N occupying the oxygen site in a-InGaZnO₄ cooled from the melt at 270 K/ps, at an O site originally bonded to Ga at 1.90 Å, Ga at 2.04 Å, In at 2.12 Å, In at 2.30 Å / r²SCAN (remark: a learned potential made the glass; not checked against measurements, and a related check on crystals missed; the RPA puts such levels lower in energy; one site in one model) / transition level below conduction band (+1/-1) 0.44 eV